DFT results

| formula | space group | theory | ΔE$_f$ [eV per atom] |
|---|---|---|---|
| trigonal TlTi$_3$Te$_6$ | No. 164 | DFT-r2SCAN | -0.76 |
| monoclinic Ti$_5$VC$_5$ | No. 12 | DFT-r2SCAN | -0.85 |